Computed values

With a mean-field microkinetic model on rev-vdW-DF2 (worse than guessing on published processes), we obtain for thermal ALD of Ti5Si3 on Si/Ti-terminated Ti5Si3(0001) from Ti(CH3)Cl3, then SiCl4, then H2 (doses: 10 Pa for 2 s then 100 Pa for 10 s then 100 Pa for 10 s, with 5 s purges) (remark: this model missed its lab check; growth from the precursor alone may be false; the model has no sink for the precursor's carbon, so any that stays limits growth; some by-products' volatility is assumed; saturation is unsure, as dense layers rebuild the surface; etching, with solid TiC favoured; that may be false, as this functional puts deposition too far uphill) a net Si atom uptake per ALD cycle at 400 °C of -0.12 atoms/nm² and a net Ti atom uptake per ALD cycle at 400 °C of -0.19 atoms/nm².
With harmonic transition-state theory on optB88-vdW//rev-vdW-DF2, we obtain for decomposition of SiH2I2* to SiHI2* + H* on Ru/Si-terminated RuSi(110) in the CsCl structure type, preloaded with 14.4 Si/nm² (slab cell with a surface area of 0.97 nm²) (remark: the same calculation in rev-vdW-DF2 missed its lab check on clean surfaces' barriers; the surface itself rearranges) a log10 k_fwd (s⁻¹) at 200 °C of 7.5, a log10 k_fwd (s⁻¹) at 300 °C of 8.4, a log10 k_fwd (s⁻¹) at 400 °C of 9.0, a log₁₀(k_−1/s⁻¹), reverse step, per site with θ = 1 for each reacting adsorbate, T = 300 °C of 2.2 and a log₁₀ of the surface reaction probability per collision from the gas phase at 300 °C of -3.1.